Simulation summary

With r²SCAN, we obtain for RbYO2 (R-3m) a calculated smallest direct gap of 4.31 eV. Calculations on cubic PaHfTc2 (Fm-3m, no. 225) with r²SCAN yield a net magnetization of 0.00 Bohr magnetons per atom. With anisotropic Eliashberg theory in PBEsol, we obtain for cubic Lu2IrPt (Fm-3m, no. 225) an anisotropic Eliashberg T_c of 0.0 K. With r²SCAN, we obtain for NaInBi2 (P4/mmm) a volume of 28.9 Å^3/atom. Calculations on orthorhombic Au4SnSb3 (Imm2, no. 44) with r²SCAN yield an E_form of -0.03 eV per atom. Calculations on cubic CaPt4Ge12 (Im-3, no. 204) with a learned potential, quasi-harmonic to first order, on a structure that the potential relaxed and DFT didn't yield an average linear thermal expansion coefficient at 300 K (machine-learning potential) of 8.8 ppm/°C, a linear thermal expansivity α averaged over 300–1000 K with a machine-learned force field of 9.2 ppm/°C, a MLIP-predicted mode-averaged Gruneisen parameter at T = 300 K of 1.45, a (∂P/∂T)_V at 300 K from a machine-learned interatomic potential of 3.05 MPa/K, an a-axis CTE at 300 K (MLIP) of 8.8 ppm/°C and a coefficient of thermal expansion in the b direction at 300 K calculated with a machine learning interatomic potential of 8.8 ppm/°C. Calculations on monoclinic Zr2Se3S3 (Pm, no. 6) with HSE06+D3 yield a calculated smallest direct gap of 1.20 eV, a calculated density of 5.03 g cm⁻³ and an energy relative to competing phases of 45 meV atom⁻¹. Calculations on monoclinic Ti3Te4 (C2/m, no. 12) with r2SCAN+rVV10 yield a calculated density of 6.30 g cm⁻³, an energy relative to competing phases of -23 meV atom⁻¹, an E_coh per atom of 4.41 eV per atom and a DOS at E_F of 0.56 per eV per atom. Calculations on hexagonal BaGe2 (P6/mmm, no. 191) with r²SCAN yield a solar absorptivity of a planar surface of 47 %, a plasmonic FOM (−Re ε/Im ε) at 800 nm of 0.46, a reflectivity R(λ = 800 nm) of 53 % and a visible light transmittance of a film 10 nm thick of 35 %. Calculations on tetragonal SrPt2Ga2 (I4/mmm, no. 139) with r²SCAN yield a solar absorptivity of a planar surface of 32 %, a plasmonic FOM (−Re ε/Im ε) at 633 nm of 0.95, a reflectivity R(λ = 633 nm) of 69 %, a visible light transmittance of a film 10 nm thick of 38 %, a polarization-dependent reflectance difference (633 nm) of 6 points and an avg. imaginary dielectric constant from band-to-band transitions (800–2500 nm) of 27.9. With PBEsol, we obtain for ScPtZn (Cmcm) a resistivity of a square wire of width 8 nm at 300 K, including spin-orbit coupling of 22.6 micro-ohm cm. With r²SCAN, we obtain for tetragonal Rh3Pd3Pt4H2 (P-4m2, no. 115) (remark: the magnetic order is undecided) a net magnetization of 0.07 Bohr magnetons per atom.